formula & symmetry & theory & remark & net magnetic moment [μB/atom] \\
\hline
LaCuGa3 & No. 129 & DFT (r2SCAN) & - & 0.0 \\
LiSr2Ge2 & C2/m & DFT (r2SCAN) & - & 0.0 \\
Al4CO4 (aluminum tetraoxycarbide) & No. 36 & DFT (r2SCAN) & - & 0.0 \\
LuBi3O6 & Ia-3 & DFT (r2SCAN) & - & 0.0 \\
ZrNb2Te6 & No. 12 & r2SCAN+rVV10 & - & 0.0 \\
LiAlS2 & Pna21 & r2SCAN+rVV10 & - & 0.0 \\
AgGaSnSe4 & I-4 & DFT (r2SCAN) & - & 0.0 \\
Y2Ti2O5S2 & I4/mmm & hybrid DFT (HSE06) & - & 0.0 \\
Sr6Cd5 & No. 71 & DFT (r2SCAN) & - & 0.0 \\
BaHf7IrO16 & P1 & r2SCAN0 & the magnetic order is undecided & 0.0 \\
TiNiOs & P63/mmc & DFT (r2SCAN) & - & 0.0 \\
RhB & P63/mmc & DFT (r2SCAN) & - & 0.0 \\
Ba7LuCu24O32 & No. 69 & r2SCAN+U & the magnetic order is undecided & 0.0 \\
Hf2ZrAlN & No. 63 & DFT (r2SCAN) & - & 0.0 \\
HoZrSb & No. 139 & r2SCAN+rVV10 & 4f moments left out; the magnetic order is undecided & 0.1 \\
Ag16In8Al7BSe32 & No. 82 & HSEsol & - & 0.0 \\
ordered CaHf0.125Ti0.875TeO6 & No. 149 & HSEsol & - & 0.0 \\
Ba24CrSi7O40 & No. 119 & r2SCAN0 & the magnetic order is undecided & 0.0 \\
pyrochlore yttrium ruthenate & - & DFT (r2SCAN) & the magnetic order is undecided & 0.0 \\
Heusler Fe2TiGa & - & DFT (r2SCAN) & - & 0.9 \\
Ba9Ca17ScO27 & No. 156 & r2SCAN0 & - & 0.0 \\
Zr4GaC2 & Cmcm & DFT (r2SCAN) & - & 0.0 \\
Sr3Ca4PbCo4(PO4)8 & No. 1 & r2SCAN+U & - & 0.0 \\
Tl2GeTe5 & No. 127 & r2SCAN+rVV10 & - & 0.0 \\